α-dizirconium oxide phosphate (space group C2/m, no. 12) was studied in HSE06, where its calculated least direct gap equals 6.22 eV and its calculated band gap with spin-orbit coupling equals 6.04 eV.
Within rev-vdW-DF2, Y2N (space group R-3m, no. 166) (nonmagnetic calculation) is found to have a formation energy of -1.22 eV per atom.
CsDyMo2O8 (space group Pccm, no. 49) (nonmagnetic calculation) was studied in r2SCAN+rVV10 (remark: 4f levels left out), where its calculated least direct gap equals 3.93 eV.
hafnium oxysulfide (space group P2_13, no. 198) was studied in r2SCAN, where its shear modulus equals 65 GPa and its Young's modulus equals 170 GPa.
Within HSE06, orthorhombic dineodymium trisulfide (remark: 4f levels left out) is found to have a calculated band gap of 1.53 eV. When Nd2S3 (phase not stated) is measured, the band gap is 2.7 eV.
Within RPBE, a (010)-oriented Cu2MgSiTe3S surface (space group Cm, no. 8) (remark: on (010), next to Cu) is found to have a barrier to splitting gaseous H2 in RPBE of 0.958 eV and a transition-state energy for splitting H2 in RPBE of 0.96 eV.
The point defect V_S⁰ in Ni2GaS3 (space group Cc, no. 9) (S-rich chemical potentials) was studied in r2SCAN, where its formation energy equals 2.48 eV.
Within r2SCAN, a (001)-oriented orthorhombic perovskite gadolinium orthogallate surface is found to have a surface energy of 1.49 J/m².
Within r2SCAN, the point defect C_i in Zr3GaO (space group Cmcm, no. 63) is found to have a volume that one added C atom takes up of 10.9 Å³ and a change of the cell's net moment with one C atom added of 0.00 μB.
Within r2SCAN with the RPA's correction, the point defect V_Se⁰ in KAgSe (space group P4/nmm, no. 129) is found to have an energy of a vacancy of Se with the RPA's correction of 3.03 eV.
Within r2SCAN, a (103)-oriented BaPdGa2Ge surface (space group I4mm, no. 107) (remark: on the Ga side of (103), O next to Ba, H to Pd) is found to have a barrier to splitting adsorbed H2O in r2SCAN of 0.51 eV and a transition-state energy for splitting H2O in r2SCAN of -0.272 eV.
Within RPBE, a (100)-oriented Pd13B2 surface (space group P-1, no. 2) is found to have a surface energy of 1.25 J/m².
Within r2SCAN, a (10-1)-oriented AgPdO2 surface (space group P2/m, no. 10) (remark: may be polar) is found to have a surface energy of 0.78 J/m².
La2Ni4GeSb3 (space group P-4m2, no. 115) was studied in r2SCAN, where its formation energy equals -0.74 eV per atom.
hafnium(III) nitride (space group P6_3/mmc, no. 194) was studied in r2SCAN, where its formation energy equals -1.92 eV per atom. In the lab, HfN (cubic, Fm-3m) shows a formation enthalpy of -88.24 kcal/mol, or -1.913 eV/atom.
Within r2SCAN+rVV10, CsMo6Te7 (space group R-3, no. 148) is found to have a volume of 27.9 Å³ per atom.
HgInSbTe (space group R3m) was studied in r2SCAN+rVV10, where its volume equals 34.8 Å³ per atom.
PbMg16Cd7Te8Se16 (space group Pm, no. 6) was studied in HSEsol, where its calculated band gap with spin-orbit coupling equals 1.91 eV, its density equals 4.39 g/cm³ and its energy above competing phases equals 76 meV/atom.
Dy5Tl4 (space group P6_3/mcm, no. 193) was studied in r2SCAN, where its formation energy equals -0.47 eV per atom.
Within learned potential, on a structure that it relaxed and DFT didn't, a (001)-oriented NdCo2B2 surface (space group I4/mmm, no. 139) (slab: large) is found to have an adsorption energy of CO by a learned potential, on a structure that it relaxed and DFT didn't of -1.74 eV.
Zn12Ti23GeO60 (space group Cm, no. 8) was studied in r2SCAN, where its volume equals 13.2 Å³ per atom.
a (211)-oriented NpNi4Pt surface (space group F-43m, no. 216) was studied in r2SCAN, where its surface energy equals 2.00 J/m².
Within the study of doping limits (r2SCAN+rVV10, against HSE06's band edges), HgZn2Se3 (space group Cc, no. 9) is found to have a n-type doping limit below the conduction-band bottom of -0.10 eV and a p-type doping limit above the valence-band top of -0.30 eV.
Ag16AlB15Se32 (space group I-4, no. 82) was studied in r2SCANh, where its magnetic moment equals 0.00 μB per atom.